Simulation summary

- a-In-Ga-Zn-O (In:Ga:Zn = 10:1:1) containing an O_i defect, site geometry at q = 0: peroxide, O(1)–Zn 2.10 Å, O(1)–In 2.28 Å, O(2)–In 2.18, 2.19, 2.37 Å, E_F = E_C, ½O₂ reference: r²SCAN (remark: a learned potential made the glass; not checked against measurements, and a related check on crystals missed; one site in one model; includes a lasting rearrangement of the glass) energy of formation for charge state -2 0.23 eV
- otherwise hydrogen-covered silicon (110) face, band of the antisymmetric Ge-H stretch of GeH3 bonded to Si (one mode per cell) at the reacting site after the step GeH4(g) → GeH3* + H* (at two bonded surface atoms (bare Si and bare Si)), 1.3 nm² surface cell: GGA-PBEsol (remark: not checked against measurements; the product may have lower forms) surface-normal component of the infrared intensity per cell 1.0 km/mol
- W at the hcp Ru (213̄1) twin grain boundary, solute on the Ru site 2.4 Å away from the interface plane, boundary area of 0.93 nm² per solute atom: r²SCAN (remark: this method missed its lab check) impurity segregation energy with respect to the substitutional position in bulk Ru (negative = attractive) -0.14 eV
- a vacancy of O at the 180° domain wall on (100) in tetragonal BaTiO3, with a and b clamped to SrTiO3, charge +2, defect at (0.5, 0.5, 0) of the non-polar parent's cell, one defect per 65 Å² of wall, wall moving held flat: LDA on r2SCAN+rVV10 geometries (remark: not checked against measurements; may not be converged with the cell's length) ΔE‡ for motion of the undefected domain wall, same area of wall 0.350 eV
- a-HfO₂ with an OH site density of 6.7 sites/nm², reaction [C5H13O2Si]* + Ru(tmm)(CO)3 → [C5H13O2Si]Ru(tmm)(CO)2* + CO (Ru(tmm)(CO)3 = tricarbonyl(trimethylenemethane)ruthenium) at a full inhibitor layer of trimethoxy(propyl)silane (bound by Si(nPr)(OMe)3 + H* → SiC5H13O2* + CH4O; 2.5 per nm²), less one molecule per cell,, surface cell area 1.19 nm², p = 10 Pa: transition-state theory on ωB97M-V//r2SCAN+rVV10 (remark: not checked against measurements; an unconfirmed saddle; one patch of a glass that a learned potential made; with estimated vibrations) log10(r_net / s⁻¹) per site at 150 °C, competing reactions neglected -12.9, log10(r_net / s⁻¹) per site at 250 °C, competing reactions neglected -10.8, log10(r_net / s⁻¹) per site at 350 °C, competing reactions neglected -9.3
- zinc indium gallium oxide ZnInGaO₄ in R3m, rhombohedral, strontium-on-indium substitution, growth conditions chosen to minimise the dopant's formation energy, chemical potentials of -5.3 eV (Sr) and -2.98 eV (In) referenced to the elements: r2SCAN with HSE06 band edges + a polaron self-interaction correction (remark: not checked against measurements) formation energy E_f of the defect with charge 0 for a Fermi level at the top of the valence band 2.70 eV
- bare W(110), surface W atom (bonded to 10 W, and to 2 O and Mo of the adsorbate; 0.1 Å above the adsorbate-free surface's top heavy atom) beside intact adsorbed MoO2Cl2, coverage 0.88 per nm²: r2SCAN+rVV10 (remark: partly dissociated, with a bond stretched by over 18%; at best metastable, as a reacted form is lower) minimum W–W bond length 2.68 Å, maximum W–W bond length 3.27 Å, smallest r(W–O) to the adsorbed species 2.12 Å, distance from W to its farthest bonded O neighbour in the adsorbate 2.16 Å, W(surface)-Mo(adsorbate) bond distance 2.70 Å
- ZrSiO4 in I41/amd, N on O's site, charge 0, spin 1/2, about Cs symmetry, nucleus: Zr with 7 O at 2.13 to 2.33 Å and 1 N at 2.28 Å, 2.28 Å from the atom with the most spin: DD-PBE0 on HSE06 geometries ⁹¹Zr quadrupole coupling constant C_Q -22.1 MHz, N↑ − N↓ in the atom's Voronoi cell -0.012 electrons
- atomic O adsorbed on fluorinated bixbyite In2O3(111), with 10.1 F per nm², coverage of 0.56 nm⁻²: r2SCAN+rVV10 (remark: one of several forms of this termination; a bond of the surface opens) Bader charge on the adsorbate (net, positive for electron loss) -0.56 e, adsorption-induced change in vacuum level, ΔE_vac 0.18 eV, absolute value of the Hirshfeld magnetic moment on the adsorbate 0.00 μ_B
- A-type La₂O₃, zinc-on-lanthanum substitution, total spin moment of 1 μB in the -2 charge state and 0 μB in the -3 charge state: DD-r2SCAN (remark: one charge is never the lowest (negative U); the host also self-traps holes; such values missed their lab check) vertical photoluminescence energy for hole capture at charge -3 3.36 eV
- reaction Al(C2H5)(Cp)* → Al(C2H5)* + (Cp)* on Al-terminated Al3Ti(110): optB88-vdW//rev-vdW-DF2 (remark: this method puts whole depositions too far uphill) ΔE of reaction with adsorbates at infinite separation -0.06 eV
- reaction Mo((CH3)3CN)2(N(CH3)2)2* → Mo((CH3)3CN)2(CH3NCH2)(N(CH3)2)* + H* on Mo(110) precovered with 24.0 B per nm², supercell area of 1.75 nm²: optB88-vdW//rev-vdW-DF2 (remark: the same calculation in rev-vdW-DF2 missed its lab check on clean surfaces' barriers; the barrier may be too high, as the path starts above the reactants' lowest state; the search may have missed a lower arrangement of the layer) activation energy (E_a) relative to the adsorbed reactant state 1.79 eV, reverse reaction barrier with respect to separately adsorbed products 2.02 eV, TS energy vs. gas-phase reactant -2.31 eV
- gas-phase EI fragmentation pathway SiFCl₂Br + e⁻ → SiFClBr + Cl⁺ + 2e⁻: ωB97M-V//ωB97X-D3(BJ) (remark: not checked against measurements) reaction threshold energy from thermochemistry at 0 K 17.79 eV
- the gas-phase ion-pair formation e⁻ + CoH(CO) → CoH⁻ + CO⁺ + e⁻: ωB97M-V//ωB97X-D3(BJ) (remark: not checked against measurements; the double hybrid and the other functionals disagree; a ground state's spin is unsure) reaction threshold energy from thermochemistry at 0 K 14.94 eV
- SiOCH model surface of methylated a-SiO₂ (2.8 Si-CH₃/nm², 1.4 OH/nm²), acetone adsorbed, surface cell area 1.45 nm², p = 10 Pa: transition-state theory on r2SCAN+rVV10 (remark: not checked against measurements; one patch of a glass that a learned potential made; the slab may have a lower form) log10 θ_eq of the intact molecule at 250 °C, neglecting reactions -5.4
- exchange reaction MoO₂I₂(g) + AlCl₃(g) → MoO₂ClI(g) + AlCl₂I(g): PBE0-D3(BJ)//ωB97X-D3(BJ) (remark: not checked against measurements) 298 K reaction enthalpy 11.7 kJ/mol
- a-InGaZnO (In:Ga:Zn = 2:1:3), In atom (bonded to 5 O and 1 H; to 6 O without the defect; 2.25 Å from the defect) at an O vacancy holding two H (charge +2; as one H on metal and a hydroxyl; the missing O was bonded to 1 In and 2 Zn; nearest metals Zn at 1.9 Å, In at 2.2 Å, Zn at 2.4 Å, In at 3.1 Å and Zn at 3.6 Å): HSE06 on r2SCAN geometries (remark: such values missed their lab check, which had only other elements; a learned potential made the glass) ¹¹⁵In nuclear quadrupole coupling constant (C_Q) -323 MHz
- *SiF₃N(CH₃)₂ → *N(CH₃)₂ + *SiF₃ on the Si-terminated (111) facet of NiSi₂: harmonic transition-state theory on RPBE//rev-vdW-DF2 (remark: the reactant is unbound in this method, so this means little) log10 k_f(200 °C) in s⁻¹ -1.5, log10 k_f(300 °C) in s⁻¹ 0.6, log10 k_f(400 °C) in s⁻¹ 2.0
- P42/nmc ZrO₂ containing 3.12 cation% La, 3.12 cation% Gd and compensating vacancies on 1.56% of O sites, zero stress, one Zr₃₀LaGdO₆₃ special quasirandom structure (SQS): r²SCAN (remark: not checked against measurements) shortest cell edge in the pseudocubic setting 5.121 Å, intermediate edge length of the pseudocubic cell 5.126 Å, longest cell edge in the pseudocubic setting 5.238 Å
- an extra Bi atom in fluorosilicate glass (SiOF) with 7% F, charge -1, Fermi level at mid-gap, mean over cells' lowest sites: DD-PBE0 on r2SCAN geometries (remark: not checked against measurements; the glass is a bond-switching model) solution energy relative to a free bismuth atom 3.94 eV
- dissociation of adsorbed BHF into adsorbed BF and H on Ir(111): r2SCAN+rVV10//rev-vdW-DF2 (remark: the same calculation in rev-vdW-DF2 missed its lab check; the saddle is mainly another motion than the bond's breaking) activation energy (E_a) relative to the adsorbed reactant state 0.06 eV
- a-InGaZnO (In:Ga:Zn = 2:2:1), O atom (bonded to 3 In; 3.31 Å from the defect) at interstitial H (charge -1; as a hydroxyl; nearest metals In at 2.6 Å, In at 2.8 Å, In at 2.9 Å, Ga at 3.0 Å and In at 3.1 Å): HSE06 on r2SCAN geometries (remark: such values missed their lab check; a learned potential made the glass; the structure isn't a minimum in HSE06; metals trap two of the electrons, and in HSE06 such forms are almost never as stable as charge +1; includes a lasting rearrangement of the glass) electric quadrupole coupling constant C_Q of the O-17 nucleus 7.08 MHz
- gaseous Co(EtCp)2⁺, singlet, cation of: bis(ethylcyclopentadienyl)cobalt: ωB97X-D3(BJ) distance from the Co centre to the nearest ligand C atom 2.024 Å, longest Co–C distance from the central atom to a ligand 2.054 Å, EtCp-Co-EtCp angle 179 degrees
- Se vacancy (V_Se) in an unsupported 1T-SnSe₂ monolayer: HSE (remark: depends on the cell's size; such values missed their lab check) ε(0/2-) − E_v 2.00 eV, E_c − ε(0/2-) -0.48 eV, Fermi-level position of the 0/-2 charge-state transition, with the vacuum level as zero -4.58 eV